Task: estimate the PBEsol result for a (010)-oriented ordered Hf$_{0.5}$Zr$_{0.5}$Ge surface (space group Pmc2$_{1}$) (10.7 Å film).
Answer: surface energy 2.31 J/m2

Q: What does r2SCAN+rVV10 give for a (11$\bar{2}$0)-oriented AgCu$_{3}$Ni surface (space group R3m) (7.8 Å film) (remark: doubtful: it includes the strain energy of another functional's geometry)?
A: The surface energy is 1.77 J/m2.

Q: What does HSE12s give for the (010) surface of Sr2Zn3O5 (space group Immm) (8.4 Å film) (remark: doubtful: it includes the strain energy of another functional's geometry)?
A: The surface energy is 0.72 J/m2.

Task: estimate the PET-OMAD-S (machine-learned potential) result for the (110) surface of Cu5P2 (space group Ibam) (10.2 Å film).
Answer: surface energy 0.95 J/m2

Q: What does PBEsol give for a (11$\bar{2}$0)-oriented O$_{6}$UV$_{2}$ surface (space group P$\bar{3}$1m) (4.9 Å film)?
A: The surface energy is 0.86 J/m2.

Q: What does HSE06 give for the (110) surface of MgPt5Zn4 (space group P4/mmm) (8.1 Å film) (remark: doubtful: it includes the strain energy of another functional's geometry)?
A: The surface energy is 1.68 J/m2.

Task: estimate the r2SCAN result for the (110) surface of Heusler YAu2In (space group Fm-3m) (9.7 Å film).
Answer: surface energy 1.03 J/m2

Q: What does r2SCAN give for the (11-20) surface of V3Ru4Zn (space group R-3m) (10.5 Å film)?
A: The surface energy is 2.66 J/m2.